Formula	Case	Theory	Remark	Si-Si bond length (min) [Å]	Upper end of the Si–Si bond-length range [Å]	Substrate–adsorbate bond distance d(Si–Hf) [Å]
Si(100)-(2×1) with two H atoms per dimer, one at each end	surface Si atom (bonded to 3 Si, and to Hf of the adsorbate; level with the adsorbate-free surface's top heavy atom) beside the adsorbed product of the step Si-H* + HfBr4 → Si-HfBr3* + HBr, coverage 0.85 × 10¹⁴ cm⁻²	r2SCAN+rVV10	the product may have lower forms	2.37	2.43	2.65